Calculated properties

Al₄CoRu₂ [R-3m, rhombohedral], under uniaxial strain of -1% in the [11-20] direction by PET-OMat-S (machine-learned potential) (remark: without LO-TO splitting) => highest zone-center phonon frequency 348 cm⁻¹
LiPt₂B [P-3m1, trigonal] by PBEsol (remark: doubtful: the cell is unstable against strain in DFT) => elastic constant C11 77.48 GPa, elastic constant C12 117.8 GPa, elastic constant C13 74.08 GPa, elastic constant C33 143.9 GPa, elastic constant C44 27.89 GPa
CuNiRuTa [I-4m2, tetragonal] by HSE06 (remark: doubtful: it includes the strain energy of another functional's geometry) => formation energy -0.2 eV per atom
MoNb₂Zr₃N₆ [P3m1, trigonal] by r2SCAN (remark: doubtful) => resistivity from phonons at 300 K (in the basal plane) 116.6 μΩ cm, resistivity from phonons at 300 K (along c) 362.9 μΩ cm, electron-phonon coupling constant λ 1.279, electrons' mean free path at 300 K 1.233 nm
Zr₂HfSe₃Te₃ [P3m1, trigonal], at a pressure of 3 GPa by MS-PBEl => density of states within about 0.2 eV of the Fermi level 0.249 states/eV per atom
CdZnCuTi [Pmmm, orthorhombic] by PBEsol (remark: without LO-TO splitting) => highest zone-center phonon frequency 261 cm⁻¹
PtTi₄ [R-3m, rhombohedral] by PBEsol => volume 16 Å³ per atom
Ag₄Mg₂EuSr₅ [I4/mmm, tetragonal] by PBEsol (remark: without LO-TO splitting) => highest zone-center phonon frequency 168 cm⁻¹